InGaSe2 (#186), tin incorporated on the gallium sublattice, -1.5% biaxial strain in the (0001) plane, 1/8 doping by DFT (LDA) (remark: doubtful: it includes the strain energy of another functional's geometry) → substitution energy E_sub 1.27 eV
GeSiO4 (Cmmm), N substituting for O (next to 2 Ge and 1 Si), 1 in 16 by DFT-PBEsol → substitution energy E_sub 4.41 eV
HfZrS4 (#10), antimony incorporated on the hafnium sublattice, 1 in every 4 substituted by DFT (LDA) (remark: doubtful: it includes the strain energy of another functional's geometry) → substitution energy E_sub 4.99 eV
Ti2AuCuSi4 (#115), hafnium incorporated on the titanium sublattice, 1 in every 8 substituted by DFT-PBE (remark: doubtful: it includes the strain energy of another functional's geometry) → substitution energy E_sub -0.10 eV
rock salt LiF, oxygen incorporated on the fluorine sublattice, 1 in every 16 substituted by DFT-PBE (remark: doubtful: it includes the strain energy of another functional's geometry) → substitution energy E_sub 4.65 eV
Mg5Al3 (Amm2), Pb substituting for Al (site 2 of 3), 1 in 24 by DFT-r2SCAN (remark: doubtful: it includes the strain energy of another functional's geometry) → substitution energy E_sub 0.10 eV
Co3S4 (#141), magnesium incorporated on the cobalt sublattice (6-fold site), 1 in every 12 substituted by PET-OMat-S (machine-learned potential) (remark: doubtful: the cells may differ in a second way, such as a distortion that only some of them made, so their differences needn't come from the stated change) → substitution energy E_sub -0.25 eV
ScGa2AlO6 (R3), Sn substituting for Al, 1 in 4 by DFT-PBE (remark: doubtful: it includes the strain energy of another functional's geometry) → substitution energy E_sub 5.98 eV
hcp Au (#194), cadmium substitutional, 1 in every 36 substituted by DFT-PBE (remark: doubtful) → substitution energy E_sub -0.47 eV
Hf2Zr2C3N (R-3m), Bi substituting for Hf, 1 in 8 by DFT (LDA) (remark: doubtful: it includes the strain energy of another functional's geometry) → substitution energy E_sub 7.29 eV
GeSi2N4 (#11), oxygen incorporated on the nitrogen sublattice (site 3 of 4), 1 in every 16 substituted by PW91 (remark: doubtful: it includes the strain energy of another functional's geometry) → substitution energy E_sub -0.32 eV
CrN (#139), oxygen incorporated on the nitrogen sublattice, 1 in every 16 substituted by r2SCAN+rVV10 (remark: doubtful: it includes the strain energy of another functional's geometry) → substitution energy E_sub -2.00 eV